{"compound": "Sn4BiSb", "space_group": "Pmmm", "method": "r2SCAN+rVV10", "resistivity times mean free path along worst axis [×10⁻¹⁶ Ω m²]": 8.91}
{"compound": "Y2Co2SnC", "space_group": "No. 71", "method": "r2SCAN", "resistivity times mean free path along worst axis [×10⁻¹⁶ Ω m²]": 21.5}
{"compound": "BiAlRhO6", "space_group": "No. 163", "method": "r2SCAN", "resistivity times mean free path along worst axis [×10⁻¹⁶ Ω m²]": 60.7, "spin polarisation of current [%]": -79}
{"compound": "Sr2Rh5As4", "space_group": "Fmmm", "method": "r2SCAN", "resistivity times mean free path along worst axis [×10⁻¹⁶ Ω m²]": 46.3}
{"compound": "Mg3Cu4Ge2", "space_group": "P-62m", "method": "r2SCAN", "resistivity times mean free path along worst axis [×10⁻¹⁶ Ω m²]": 14.3}
{"compound": "Rh4Zn", "space_group": "No. 87", "method": "r2SCAN", "resistivity times mean free path along worst axis [×10⁻¹⁶ Ω m²]": 14.2}
{"compound": "Zr2Pt3Zn", "space_group": "No. 99", "method": "r2SCAN", "resistivity times mean free path along worst axis [×10⁻¹⁶ Ω m²]": 24.9}
{"compound": "NiAuAs2", "space_group": "P-3m1", "method": "r2SCAN", "resistivity times mean free path along worst axis [×10⁻¹⁶ Ω m²]": 16.2}